titanium monosilicide (Cmmm, #65) / DFT (LDA) / near-Fermi-level density of states (DOS, window half-width ≈ 0.4 eV): 0.618 states/eV per atom
(010)-oriented InGaAsP surface (Pmc2_1, #26), 21.5 Å thick layer / DFT-PBE / mean nearest-neighbour distance: 2.472 Å / z_max − z_min of the slab's atomic positions: 19.50 Å / shortest interatomic contact: 2.389 Å
RuIr (P-3m1, #164) / DFT (r2SCAN) (remark: doubtful: it includes the strain energy of another functional's geometry) / formation energy per atom: -0.02 eV atom⁻¹
(010)-oriented MoGeO4 surface (Cmmm, #65), 13.4 Å thick layer / DFT-PBE (remark: not the ground state) / computed VBM–CBM gap: 0.00 eV